A sheet of Bi3SbSe3Te3 was studied in PBE, where its electron affinity χ equals 4.86 eV.